Simulation summary

compound, system, functional, remark, result
"P-substituted 4H-SiC (P63mc, 6.25% of Si atoms replaced, dopant density 3.0×10²¹ cm⁻³)", "neutral dopants periodically arranged on quasi-cubic sites (4 C neighbors, symmetry 3m), undoped lattice constants from r2SCAN, SOC omitted", HSE06 on r²SCAN geometries, not checked against measurements, theoretical band gap of the pristine host 3.137 eV
β-Ga2O3:Sc (C2/m) with [Sc] = 1.6×10²¹ cm⁻³ (4.17% of the Ga sites), "periodically repeated neutral dopants, site with 6 O neighbors and point symmetry m, r2SCAN lattice constants of the pristine host, no SOC", r²SCAN, not checked against measurements, "theoretical band gap of the pristine host 2.964 eV; theoretical E_g between filled and empty bands (doped supercell, sampled k-points) 3.123 eV"